With CCSD(T)//PBE0-D3(BJ), we obtain for the gas-phase reaction SiFI3 → SiFI + I2 (remark: not checked against measurements) a reaction enthalpy at 298 K of 283.8 kJ/mol.
Calculations on the etch step (*Si)3SiH + HF(g) + H2O(g) → (*Si)2SiHF + *SiH + H2O(g) (HF breaking the Si-Si back bond, with H2O as the proton's relay) on Si(111) capped by a monolayer of H, one on each topmost Si (surface area of 1.15 nm² per cell) with HSE06-D3(BJ)//r2SCAN+rVV10 (remark: r2SCAN+rVV10 missed its lab check on barriers) yield an activation barrier (from the adsorbed state) of 2.28 eV, a transition-state energy (relative to the separated reactants) of 1.65 eV and a reverse barrier (from the adsorbed products) of 1.99 eV.